DFT results

## amorphous-phase InGaZnO$_{4}$, O atom (neighbours Zn at 2.02 Å (which has 3 O), Zn at 2.03 Å (4 O), In at 2.16 Å (6 O), In at 2.17 Å (6 O); 2.52 Å from the defect) at an O vacancy (charge 0; the missing O was bonded to 1 Ga and 2 Zn; nearest metals Ga at 1.5 Å, Zn at 1.5 Å, Zn at 2.2 Å, Ga at 3.2 Å and Ga at 3.6 Å)
LAK on r2SCAN geometries results
remark: such values missed their lab check; a learned potential made the glass
¹⁷O quadrupolar coupling constant C_Q: -2.57 MHz
quadrupolar asymmetry: 0.79